Calculated properties

We ran r2SCAN on Ag8Cd15Al8RhO32 (I-4) and found that its V/N is 14.3 Å³ per atom.
When double perovskite AlO₆Sr₂Ta is calculated with G0W0 with spin-orbit coupling, the calculated bandgap energy is 5.86 eV.
When AsO₃Sc (P2₁/m, No. 11) is calculated with r2SCAN, the enthalpy of formation is -2.51 eV/atom.
When a H interstitial defect (Hᵢ) in GeTa (P2₁3, No. 198) is calculated with r2SCAN, the single-atom hydrogen binding energy in the host is 0.12 eV, the effective volume of one added hydrogen atom is 1.5 Å³ and the change in total magnetic moment of the cell on adding one H atom is 0.00 Bohr magnetons.
We ran r2SCAN on the (11-21) surface of TiV2B6 (P6/mmm) and found that its WF is 4.55 eV.
When AlV (Cmmm, No. 65) is calculated with r2SCAN, the K_0 is 113 GPa.
When BiRu2O6 (P-31m) is calculated with r2SCAN, harmonic, the r2SCAN-calculated lowest optical vibrational frequency at Γ (minus sign for imaginary modes) is 109 cm^-1, the highest optical phonon frequency at the Gamma point calculated with r2SCAN without LO/TO splitting is 627 cm^-1, the lowest r2SCAN vibrational frequency among modes that double the unit cell (negative for an imaginary mode) is -74 cm^-1, the frequency of the most unstable phonon mode from r2SCAN (negative, or 0 if all modes are stable) is -74 cm^-1 and the upper limit of the r2SCAN phonon spectrum is 649 cm^-1.
When Sc3AlN (Pm-3m) (face: (1 0 0)) is calculated with r2SCAN, the minimum surface energy among terminations of the (100) plane is 1.30 J/m^2 and the (100) work function for the energetically most favorable termination is 3.37 eV.
When Ga₅LaNi₂ (Immm, No. 71) is calculated with r2SCAN, the modulus of rigidity is 56 GPa and the elastic modulus is 141 GPa.
When eta-Al₂NNiTi₃ is calculated with r2SCAN, the K_0 is 177 GPa.
We ran r2SCAN on AgCd₃Sc₄ (P4/mmm, No. 123) and found that its calculated density is 6.08 g/cm^3, its decomposition energy (negative if stable) is 2 meV/atom, its cohesion energy is 3.08 eV/atom and its electronic density of states at the Fermi level N(E_F) is 0.79 per eV per atom.
We ran r2SCAN+rVV10 on Ba₈Bi₄O₃ (I4/mmm, No. 139) and found that its modulus of rigidity is 15 GPa and its elastic modulus is 40 GPa.
We ran HSE06+D3 on LuW7S16 (R3m) and found that its calculated bandgap energy is 0.00 eV.
We ran r2SCAN+rVV10 on the (110) surface of stannite CuZn2InS4 (I-42m) and found that its surface energy per unit area is 0.69 J/m^2.
When HfSi₂Ta₃ (Fmm2, No. 42) is calculated with r2SCAN, the enthalpy of formation is -0.64 eV/atom.
We ran r2SCAN on BiOZr₃ (Cmcm, No. 63) and found that its enthalpy of formation is -1.26 eV/atom.
We ran HSE06 with spin-orbit coupling on triclinic CaGe₂O₅ and found that its calculated bandgap energy is 4.62 eV.
When Ca2Zn7 (R-3m) is calculated with r2SCAN, the K_0 is 66 GPa.
When PPt₅Sn (P4/mmm, No. 123) is calculated with r2SCAN, the magnetic moment per atom is 0.00 Bohr magnetons per atom.
We ran r2SCAN on Cr₇O₃₂Sr₈Te (P1, No. 1) and found that its magnetic moment per atom is 0.00 Bohr magnetons per atom.
When the MoNb₂(102) surface (I4/mmm, No. 139) is calculated with r2SCAN, the surface energy per unit area is 2.73 J/m^2.
We ran HSE06 on F₄H₇N (R3c, No. 161) and found that its calculated direct gap E_g^dir is 9.86 eV.
When chalcopyrite CuGaS₂ is calculated with r2SCAN, the r2SCAN-calculated ε_inf is 7.42. In experiments on CuGaS2 (I-42d), the electronic permittivity is 6.15 (chalcopyrite).
When Bi₂Sr₂Te₅ (P3̄m1, No. 164) is calculated with r2SCAN, the calculated density is 6.13 g/cm^3, the decomposition energy (negative if stable) is 36 meV/atom and the cohesion energy is 3.19 eV/atom.